Simulation summary

[HISS] N_O defect in a-In-Ga-O (In/Ga = 2/1), O site originally coordinated by two Ga at 1.87 and 1.92 Å and one In at 2.24 Å (remark: a learned potential made the glass; not checked against measurements, and a related check on crystals missed; a single hole may be bound too weakly; one site in one model; may include the glass's own relaxation): (+1/0) defect level below the bottom of the conduction band = 0.20 eV, (0/-1) defect level below the bottom of the conduction band = 1.24 eV, (+1/0) defect level above the top of the valence band = 3.20 eV, (0/-1) defect level above the top of the valence band = 2.16 eV
[PBEsol Born charges] Si0.5Ge0.5(100)-(2×1) at 1 ML H coverage (one H on each dimer atom), cell's unreacted Si-H bonds (3, held in place) around the step Si-H* + HfCl4 → Si-HfCl3* + HCl, cell area 1.2 nm² (remark: not checked against measurements; one random arrangement of the alloy; the product may have lower forms; rough, from few k-points): sum of the infrared intensities of their stretching vibrations after the step, for light polarized along the surface normal = 21 km/mol
[r²SCAN+rVV10] amorphous SiO2 with 4.1×10¹⁴ OH/cm², inhibitor layer of FC6H4NH2 (bound by FC6H4NH2 + OH* → C6H5NF* + H2O), 1.45 nm² supercell (remark: this method missed its lab check on layers' densities and losses; one patch of a glass that a learned potential made; the full layer is unfavourable at 200 °C and 100 Pa; the slab has a lower form; this layer may not form): ΔE per molecule added, θ = 2.8 → 3.4 nm⁻² = 0.33 eV, ΔE per molecule added, θ = 3.4 → 4.1 nm⁻² = 0.93 eV
[B3LYP-D4/C-PCM with no outer waters] [Zn(C8H4O4)(H2O)5] in aqueous solution, octahedral, singlet, ligand bound by 1 carboxyl O; ligand, in any protonation state: phthalate: r(Zn–O_carboxyl) = 2.039 Å, shortest Zn–O(aqua) bond length = 2.122 Å, longest Zn–OH2 bond length = 2.164 Å
[PBE0-D3(BJ) on r²SCAN+rVV10 geometries] a-C:H (36 at.% H, C96H54), one CH4 molecule, at the migration bottleneck of one glass model, centred 1.65 Å from the nearest atom before gas insertion, tightest contact 1.74 Å from guest H to host H (remark: not checked against measurements; the glass is a bond-switching model): percolation barrier for permeation through the glass, measured from the free gas = 1.99 eV, Ea for diffusion (highest transition state on the easiest route through the glass vs. the most stable site) = 2.41 eV
[HSE06 on r²SCAN+rVV10 geometries] substrate-free HfO2 film with a thickness of 8 cation layers, cut parallel to the (011) plane of the polar Pca21 crystal, polar axis: c, biaxial strain: +1.5%, adsorbates: none (remark: this method missed its lab check; it may have no barrier to the lower form; only metastable; the k-mesh can miss a band edge): ionisation energy I from bulk Ev at the surface with positive bound charge = 6.06 eV, ionisation energy I from bulk Ev at the surface with negative bound charge = 7.89 eV
[r²SCAN+rVV10] clean (111) surface of copper, band of the bend of NH bonded to C and two Cu (the 2nd highest in wavenumber of 4 such; one mode per cell) at the reacting site after the step aniline → NHPh* + H* (aniline dissociates at a bond to H), cell area 0.9 nm² (remark: not checked against measurements; the product may have lower forms): out-of-plane IR intensity per cell = 2.4 km/mol
[r²SCAN + defect scattering theory] cobalt disilicide (Fm-3m, no. 225), B in an interstitial position (remark: not checked against measurements): dρ_0/dc (c → 0) = 8.12 μΩ cm per at.%
[transition-state theory on HSE06-D3(BJ)//r²SCAN+rVV10] amorphous Si3N4 with 4.3×10¹⁴ cm⁻² NH2 and 4.3×10¹⁴ cm⁻² NH, reaction N-H* + Si2Cl6 → N-Si(SiCl3)Cl2* + HCl, 1.16 nm² surface unit cell, gas-phase pressure of 10 Pa (remark: r2SCAN+rVV10 missed its lab check on sticking probabilities; its edge-sharing tetrahedra may be unusually reactive; one patch of a glass that a learned potential made; the slab has a lower form): decadic logarithm of the reaction probability per incident molecule at 250 °C = -0.1
[PBEsol on r²SCAN geometries] elemental rhodium (Fm-3m, no. 225), As substituting for Rh at the (111) coherent twin boundary (remark: not checked against measurements): E_seg at the site nearest the fault plane, negative for binding = -0.074 eV
[RPBE//rev-vdW-DF2] scission of surface-bound AlH(CH3)I into surface-bound AlHI and CH3 on the Al termination of θ-CuAl2(001): reaction barrier measured from the adsorbed reactant = 0.64 eV, transition-state energy referenced to the vapor-phase reactant = -0.60 eV
[PBE0-D3(BJ)//ωB97X-D3(BJ)] gas-phase dissociative electron attachment e⁻ + Ta(NEt)Br3 → TaBr3 + NEt⁻ (remark: not checked against measurements; a ground state's spin is unsure): thermochemical threshold Eth(0 K) = 5.95 eV
[HSE06 hybrid DFT] elemental silicon-I, substitutional Pt impurity, most stable geometry for each charge state: (+2/+1) defect level above the top of the valence band = 0.06 eV, pressure coefficient of the energy separation from the VBM up to the (+2/+1) level = -4 meV/GPa, d(EC − ET)/dp, +2/+1 level = -14 meV/GPa; vs observed: Si (Fd-3m): defect level above the valence band = 0.07 eV (for Pt, double donor, ++/+, approximate)
[B2GP-PLYP-D3(BJ)//ωB97X-D3(BJ)] gaseous HfH2Cl2, name: dichlorodihydridohafnium (remark: not checked against measurements): ionisation energy (vertical) = 11.14 eV, first adiabatic ionization energy (cation relaxes to a rearranged structure) = 9.04 eV, vertical first electron affinity = 0.57 eV, adiabatic EA = 0.80 eV, vertical detachment energy of the anion = 1.38 eV
[HSE06 hybrid DFT] cubic gallium monophosphide, Cl atom occupying a P lattice site, in the q = +2 charge state: radial distance R of the 4 nearest Ga atoms from Cl = 2.66 Å, stretching force constant between chlorine and each of its 4 nearest gallium atoms = -0.4 eV/Å²
[PBEsol on r²SCAN geometries] single interstitial Cu atom in a-GeS2, +1 charge state, average over supercells (remark: not checked against measurements; a learned potential made the glass; the guest binds to a flaw of the glass in some cells): migration energy barrier to a distance of 10 Å, referenced to the lowest site = 0.81 eV
[rev-vdW-DF2] ring-closed CH(SiCl)CHCHCHCH adsorbed on the silicon-terminated (10-12) face of TaSi2: max. C-C bond length (adsorbate) = 1.55 Å
[r2SCAN meta-GGA] Ru (P63/mmc), free-standing 2.35 nm thick (0001) film, 11 atomic layers, 300 K, current along [11-20] (remark: not checked against measurements): ballistic conductance divided by width (Gb/W) = 45.7 G₀/nm, G_ballistic/A = 1.51 ×10¹⁵ S/m², ballistic conductance per area normalized to the bulk value = 1.03, (σ/τ)/(σ/τ)_bulk at equal constant τ = 0.925
[ωB97X-D3(BJ)] gaseous SiCl3(O2CH)⁺, doublet, cation of: trichloro(formato)silane: q_Hirshfeld(Si) = 0.48 e, least positive Hirshfeld partial charge among the chlorine atoms = 0.03 e, most positive Cl net atomic charge by Hirshfeld partitioning = 0.15 e, Hirshfeld charge on the formato ligand = 0.30 e, unpaired spin population on silicon from Hirshfeld analysis = 0.01, least positive Hirshfeld spin population of any chlorine atom = 0.00
[ωB97M-V/SMD//B3LYP-D4] reaction GeH(GeH3)2-GeH3 + H2O (Ge-Ge cleavage, aqueous, Ge cluster model), 3 additional explicit water molecules, pure water, direct pathway without an adduct (remark: this method missed its lab check; no saddle was found, so a constrained structure stands in for it): relative Gibbs free energy of transition state 1 at 25 °C (Ge–O bond making, Ge–Ge bond breaking and H transfer, separated reactants = 0) = 176.7 kJ/mol
[PBE0-D3(BJ)] the gas-phase reaction Ir(dmap)3 + H2O → Ir(OH)(dmap)2 + Hdmap, dmap: 1-dimethylamino-2-propoxo (remark: not checked against measurements; the saddle lies below the separated products; the barrier from the reactants' complex may be much higher): ΔH‡ (298 K), one step, relative to separated reactants = 0.0 kJ/mol, activation entropy ΔS‡ at 298 K and 1 bar, elementary step, referenced to the isolated reactants = -131 J/(mol K)
[r²SCAN+rVV10] wurtzite-structure Zn0.67Mg0.33O with 2.08% cation-site occupancy by cerium and 2.08% charge-compensating metal-site vacancies, fully relaxed Zn30Mg16CeO48 supercell, one special quasi-random structure: average Bader charge of Zn = 1.27 e, average Bader charge of Mg = 1.73 e, average Bader charge of Ce = 2.34 e, average Bader charge of O = -1.42 e
[ωB97M-V without VV10//ωB97X-D3(BJ)] gaseous SnF2I, name: difluoroiodotin (remark: not checked against measurements): mean electronic polarisability at zero frequency = 11.2 Å3
[HISS] Si dangling bond (backed by three O) with added H near the interface of SiO2 on Si(001) (model 4), a-SiO2 side of interface 1, d = 3.3 Å (remark: one site in one model; its depth differs with its charge; a lower structure may be missing; the same calculation in HSE06 missed its lab check): hydrogen binding energy referenced to the free atom for a Fermi level at the silicon valence band edge (positive when bound) = 3.35 eV, binding energy relative to an isolated H atom with the Fermi level at Si midgap (positive = bound) = 4.05 eV
[LAK + Landauer transport] H-decorated Σ5 (310)[001] symmetric tilt GB in face-centred cubic Ir, interstitially segregated, 1.07 solute atoms per square nanometre (remark: the same calculation in r2SCAN missed its lab check on pure metals' clean boundaries; may not be converged): segregation-induced change in GB specific resistance = 0.008 fΩ m², area-normalized resistance = 0.827 fΩ m², mean electron reflection probability = 62.5 %, ballistic Landauer conductance per unit area = 0.7551 ×10¹⁵ S/m²
[r²SCAN+rVV10] one O2 molecule on free-standing pristine monolayer 1H-MoS2, in its physisorption well: distance dCM along the surface normal from the sheet's mid-plane to the centre of mass = 4.64 Å, acute angle between the molecule's axis and the sheet's normal = 89 degrees, q_Bader(molecule) = -0.01 e, minimum O(molecule)–S(membrane) separation = 3.45 Å, O-O bond length in the molecule = 1.224 Å, greatest distance by which a membrane atom is displaced = 0.00 Å
[ωB97X-D3(BJ)] gaseous TaCl(OMe), name: chloro(methoxo)tantalum (remark: a ground state's spin is unsure): internuclear separation R(Ta–Cl) = 2.299 Å, internuclear separation R(Ta–O) = 1.845 Å, Cl-Ta-O bond angle = 180 degrees
[r²SCAN on r²SCAN+rVV10 geometries] clean (110) surface of molybdenum, Mo atom (in ClMoO; bonded to O and Cl, and to 3 Mo of the surface) of reacted MoOCl4 (split into ClMoO (on Mo) and 3 × Cl (on Mo)), adsorption density 0.89 nm⁻² (remark: other products may be lower): ground-state Bader charge of Mo = 0.57 e, net Bader charge of the core-ionized molybdenum atom, core-hole charge included = 0.24 e, ΔN_Bader of the adsorbate (core-hole state minus ground state, overestimates charge transfer) = 1.26
[LDA on r²SCAN+rVV10 geometries] a shorted capacitor of wurtzite AlN (0001) between Au(111) electrodes, 8 cation planes thick, fcc Au strained to fit the film, abrupt single-domain model (remark: the same calculation in HSE06 missed its lab check; the electrode is strained by up to 6.6%): Φn (P pointing away from the interface) = 3.65 eV, electron Schottky barrier height with polarization pointing toward the interface = 2.59 eV, hole injection barrier at the electrode from which the polarization points away = 0.64 eV, hole barrier height for polarization directed toward the interface = 1.70 eV
[LAK on r²SCAN geometries] amorphous InGaZnO4 of low density (5.53 g/cm³), In atom (bonded to 6 O; 3.96 Å from the defect) at an O vacancy (charge 0; the missing O was bonded to 2 In and 1 Ga; nearest metals Ga at 1.8 Å, In at 1.8 Å, In at 2.7 Å, Ga at 2.9 Å and Zn at 3.3 Å) (remark: such values missed their lab check, which had only other elements; a learned potential made the glass): ¹¹⁵In nuclear quadrupole coupling constant (C_Q) = 149 MHz
[HSE06 hybrid DFT] cubic diindium trioxide, Zn atom occupying an In lattice site, charge 0, spin 1/2, on the In site with 6 O at a mean 2.19 Å, about C2 symmetry, nucleus: In with 6 O at 2.12 to 2.42 Å, 2.42 Å from the atom with the most spin, mean of 2 alike (remark: a lower, rearranged state exists): indium-115 quadrupole coupling constant eQV_zz/h = -109 MHz, nuclear quadrupole coupling asymmetry η = 0.59, atomic spin population (Voronoi partitioning) = -0.003 electrons, s-orbital spin population in the atom's PAW sphere = -0.006 electrons, PAW-sphere p spin population of the atom = -0.003 electrons, d-orbital spin population in the atom's PAW sphere = 0.005 electrons
[rev-vdW-DF2] reaction cod* → cyclo[CH2CH2CHCHCH2CHCHCH]* + H* on Si-terminated PtSi(011) (axes b < a < c), cod: 1,5-cyclooctadiene (remark: not checked against measurements; the surface itself rearranges): reaction energy with each species adsorbed separately = -0.43 eV